Simulation summary

r²SCAN predicts that FeRh4AuGa2 (space group P4/mmm) has a density of 11.79 g/cm³, a mean distance to the nearest neighbour of 2.609 Å, a lattice constant a of 4.232 Å, a lattice constant c of 6.318 Å and a mean distance from the Au site to its 8 nearest neighbours of 2.708 Å.
GGA-PBEsol predicts that LaNi4Si (lanthanum nickel silicide) (space group Cmmm) has a volume of 14 Å³/atom.
LDA predicts that Cr3SnO8 (space group P2) has a net moment of 0.5 μB/atom.
PBEsol+DMFT gives Nb2V3N5 (niobium vanadium nitride) (space group P-6m2) a largest lasting moment of a d shell in the paramagnet of 0.075 μB, a largest instantaneous moment of a d shell of 1.676 μB and a mass enhancement of the quasiparticles of 1.179.
MVS gives LaCmBr3Cl3 (space group P-6) (uniaxially strained by +3% along [11-20], zero transverse strain) a largest spin moment on one atom of 6.583 μB.
GGA-PBEsol predicts that Y3La3Ta2O14 (yttrium lanthanum tantalum oxide) (space group C2) has a volume of 14 Å³/atom.
HSE06+BSE gives NaLaZr2O6 (sodium lanthanum zirconium oxide) (space group R3) (using the NaLaTi2O6 cell parameters) (remark: doubtful) a binding energy of the lowest direct exciton of 0.695 eV, an energy of the lowest bright exciton of 5.355 eV and a refractive index at 589 nm with excitons of 2.144.
HSE gives ordered Hg0.8Zn0.2Se0.8Te0.2 (space group Imm2) ((001) biaxial strain, ε = -2%) a calculated band gap of 0.0 eV.